Simulation summary

formula; symmetry; system; theory; remark; result; experiment
(111) AuCu3-type YSn3 surface; -; 8.1-Å-thick slab; PW91; -; near-Fermi-level density of states (DOS, window half-width ≈ 0.2 eV) 0.493 states/eV per atom; -
(10-10) hexagonal close-packed Al surface; -; 7.4-Å-thick slab; PW91; doubtful: it includes the strain energy of another functional's geometry; surface energy σ 0.78 J m⁻²; Al (Fm-3m): mean surface energy 0.98 J/m² (solid-vapor surface)
galena (PbS); -; -; r2SCAN; -; highest phonon frequency at q = 0 for the cell used in the calculation 100.0 cm⁻¹; -
(010) Be3ZnSTeSe2 surface; #8; 3.8-Å-thick slab; PBEsol; -; CBM depth below vacuum 3.83 eV; -
1T-PtTe2; -; neutral O interstitial defect, 27-atom simulation cell; PBE; -; near-Fermi-level density of states (DOS, window half-width ≈ 0.4 eV) 0.343 states/eV per atom; -
Li3AsO4; Pmn21; Cl substituting for O (site 3 of 3), 1 in 16; PBEsol; -; energy of substitution 3.33 eV; -
(010) ordered Sc0.75Al0.25N surface; #12; 6.2-Å-thick slab; r²SCAN+D3(BJ); -; CBM depth below vacuum 2.21 eV; -
ordered Sn0.5Ge0.3Si0.2; #8; In substitutional on Sn (next to 4 Sn), site fraction 1/15; SCAN; -; near-Fermi-level density of states (DOS, window half-width ≈ 0.4 eV) 0.113 states/eV per atom; -
Sc2In4O9; #8; -; r2SCAN; -; electron effective mass m* 0.29 m0; -
ordered Hf0.5Ti0.5O2; #18; Ta substitutional on Hf, site fraction 1/4; PBEsol; doubtful: two programs disagree under PBEsol; energy of substitution 2.33 eV; -
MoSeTe; #187; -; LDA; -; "theoretical largest gap near E_F 0.597 eV; theoretical E_gap (HOMO-LUMO) 0.597 eV"; -
B4N3P; #8; -; PET-MAD-S 1.6 (machine-learned potential); -; volume per atom 7.4 Å3/atom; -
Pb3CSe; #156; nanosheet, 2 monolayers; rVV10; -; near-Fermi-level density of states (DOS, window half-width ≈ 0.2 eV) 0.418 states/eV per atom; -
LiCrO2; #12; neutral vacancy on the O sublattice, 32-atom simulation cell; WC; -; "theoretical largest gap near E_F 1.228 eV; theoretical E_gap (HOMO-LUMO) 1.228 eV"; -
(100) rutile RhO2 surface; -; 4.5-Å-thick slab; PBE; -; near-Fermi-level density of states (DOS, window half-width ≈ 0.2 eV) 1.064 states/eV per atom; -
Sc2GaN3; I4/mmm; (001) surface, 19.7 Å film; HSE06; -; CBM depth below vacuum 2.73 eV; -
bct Sn; #139; neutral C interstitial defect, 32-atom supercell, referenced to the pure elements; PBEsol; -; energy of formation 2.52 eV; -
(001) rock-salt TiN surface; #225; 4.2-Å-thick slab; PBE; doubtful: it includes the strain energy of another functional's geometry; surface energy σ 1.26 J m⁻²; -
(100) Si5C surface; #119; 3.6 Å thick hydrogen-passivated film; PBEsol; -; theoretical bandgap 0.82 eV; -
(101) Ni3Zn2Al surface; #123; 10.7-Å-thick slab; PBE; -; surface energy σ 1.79 J m⁻²; -
SnSSe; #12; nanosheet, 2 monolayers; CHGNet 0.3.0+D3(BJ) (machine-learned potential); -; energy of cleavage 0.41 J m⁻²; -
Li2ZnGe; F-43m; (110) surface, 6.5 Å film; PBE; -; near-Fermi-level density of states (DOS, window half-width ≈ 0.2 eV) 0.348 states/eV per atom; -
(111) LiAu3 surface; #221; 9.2-Å-thick slab; revPBE; doubtful: it includes the strain energy of another functional's geometry; surface energy σ 0.51 J m⁻²; -
orthorhombic PtSi; Pnma; neutral Pt vacancy, 32-atom cell, Si-rich; r2SCAN; -; energy of formation 0.44 eV; -